DFT results

Task: estimate the PBEsol result for the band of the Hf-C stretch of CH3 bonded to Hf (mixed with the torsion of OH bonded to Si; one mode per cell) at the reacting site after the step O-H* + Hf(MeCp)2Me(OMe) → O-Hf(MeCp)2Me* + MeOH on OH-terminated α-cristobalite SiO2(101) with 4.9 single Si-OH groups per nm² (cell area 1.6 nm²) (remark: such values missed their lab check in r2SCAN+rVV10; the product may have lower forms).
Answer: harmonic wavenumber 462 cm-1